## Ba4 Br1 F1 N2 [R-3m]
r2SCAN+rVV10 results
volume: 26 Å³ per atom

## Hf6 Pb2 Ru1 [P-62m]
PBEsol results
coherence length without defects: 117 nm
product of λ and the phonons' mean square energy: 95 meV²
spread of the superconducting gap over the Fermi surface: 50 %
London penetration depth without defects: 70 nm
logarithmic mean energy of the phonons that couple: 9.3 meV

## AcGa2 [P6/mmm]
r2SCAN results
volume: 26 Å³ per atom

## Br5 Ca4 Sb1 [C2/m]
r2SCAN+rVV10 results
net magnetic moment: 0.0 μB per atom